According to PBEsol, the Cr₂B(010) surface [Fddd, #70] (film thickness 5.5 Å) has a γ_surf of 3.95 J m-2.
According to PET-OMAD-S (machine-learned potential), the (100) surface of Ti2PtAl3 [Cmmm] (9.5 Å film) has a γ_surf of 1.93 J m-2.
According to HSE06, a neutral beryllium vacancy (VBe) in Cs₄BeP₂ [R3̄m, #166] (28-atom supercell) has a computed maximum bandgap in the neighbourhood of the Fermi energy of 0.852 eV and a computed E_LUMO − E_HOMO of 0.774 eV.
At the vdW-DF-cx level, a neutral hydrogen interstitial defect (Hᵢ) in Cd₂HgS₃ [P6₃mc, #186] (36-atom supercell) shows a computed maximum bandgap in the neighbourhood of the Fermi energy of 0.435 eV and a computed E_LUMO − E_HOMO of 0.000 eV.
At the r2SCAN level, a neutral Se-on-S antisite (next to 1 Mg and 3 Zn) in MgZn3S2Se2 [R3m] (32-atom cell) shows an average outward displacement of the defect's nearest neighbors of 0.081 angstrom and a maximum atomic displacement in the host lattice of 0.124 angstrom.
According to PBEsol, ScHfPt₄Si₂ [Amm2, #38] has a density of electronic states g(E) within roughly 0.4 eV on either side of the Fermi level of 0.331 states/eV per atom.
According to LAK, ordered Hf₀.₇₅Zr₀.₂₅IrSb [P4̄2m, #111] (remark: doubtful: it includes the strain energy of another functional's geometry) has an enthalpy of formation of -0.78 eV/atom.
According to rVV10, Sb₂STe₂ [R3̄m, #166] has a shear modulus (VRH average) of 20.58 GPa, a Hill Young's modulus E_H of 51.80 GPa, an elastic stiffness coefficient c11 of 80.14 GPa, an elastic stiffness coefficient c12 of 21.87 GPa, an elastic stiffness coefficient c13 of 22.79 GPa and an elastic stiffness coefficient c33 of 41.64 GPa.
At the optB88-vdW level, the In₂B₂As₃Sb(010) surface [Cm, #8] (film thickness 5.6 Å) shows a density of electronic states g(E) within roughly 0.2 eV on either side of the Fermi level of 0.216 states/eV per atom.
According to r2SCAN, the Ti₈Ta(110) surface [I4/mmm, #139] (film thickness 12.2 Å) has an electron work function of 4.14 eV.
According to MS0, the HfNbAu(100) surface [P4/nmm, #129] (film thickness 5.1 Å) (remark: doubtful: it includes the strain energy of another functional's geometry) has a γ_surf of 2.18 J m-2.
At the LDA level, carbon on the oxygen site (CO) (next to 2 Zr) in Ruddlesden-Popper Ba₂ZrO₄ [I4/mmm, #139] (1 of 20 replaced) (remark: doubtful: it includes the strain energy of another functional's geometry) shows a ΔE_sub of 9.98 eV.
According to r2SCAN+D3(BJ), a 2D form of VPtSe₄ [C2/m, #12] (1L nanosheet) (remark: doubtful: the cells may differ in a second way, such as a distortion that only some of them made, so their differences needn't come from the stated change) has an ionisation energy of 5.39 eV.
At the r2SCAN+D3(BJ) level, a neutral sulfur vacancy (VS) (site 2 of 3) in NbWS₃Te [Pm, #6] (36-atom supercell) shows a density of electronic states g(E) within roughly 0.4 eV on either side of the Fermi level of 0.379 states/eV per atom.
At the MACE-MPA-0 (machine-learned potential) level, Ni4Cu2Ag2In3Sn [Imm2] shows a V/N of 17.9 Å^3/atom.
At the PET-OMat-S (machine-learned potential) level, the (100) surface of ZrNiSi [Imm2] (3.9 Å film) shows a γ_surf of 2.10 J m-2.